DFT results

Formula  Space group  Theory  Remark  Near-Fermi-level density of states (DOS, window half-width ≈ 0.4 eV) [states/eV per atom]
MgNiZn11  #2  PBEsol  doubtful: the k-mesh, or the interpolation on it, may be too coarse  0.293